Calculated properties

Compound & System & Method & Remark & Initial-state zinc 1s core-electron binding energy minus its mean value in the film without defects [eV] & ΔE$_B$(Zn 1s, initial state) with respect to the same site in the defect-free cell [eV] \\
\hline
amorphous ternary oxide containing gallium and zinc in a mole ratio of 1 to 5 & Zn atom (bonded to 5 O; to 4 O without the defect; 2.80 Å from the defect) at interstitial H (charge -1; as a hydroxyl; nearest metals Zn at 2.4 Å, Zn at 2.5 Å, Zn at 2.5 Å, Zn at 2.8 Å and Zn at 3.1 Å) & r2SCAN & not checked against measurements; a learned potential made the glass; it may ionize in a larger cell; metals trap two of the electrons, and in HSE06 such forms are almost never as stable as charge +1; without the cell's charged background, about 0.2 eV higher per unit of positive charge; with the core hole its sign may differ & -0.59 & -0.26 \\